Crystal & Space group & Case & Theory & Remark & Result \\
\hline
MgCd₂ZnSe₄ & Pm & - & PET-MAD-S 1.6 (machine-learned potential) & - & formation energy per atom -0.95 eV per atom \\
Pb₂Sn₂Se₂TeS & Cm & - & r2SCAN & doubtful & reciprocal of the direction-averaged inverse hole effective mass 0.114 mₑ \\
BeCu₂Br₄ & I4̄2m & - & r2SCAN & - & formation energy per atom -0.79 eV per atom \\
Pd₂Ni & I4/mmm & uniaxially strained by +1% along [001] & OFR2 & - & near-Fermi-level density of states (DOS, window half-width ≈ 0.2 eV) 1.182 states/eV per atom; average Fermi velocity 3.322 10⁵ m/s; near-EF spin polarization -69.83 %; maximum local spin moment 0.922 μB \\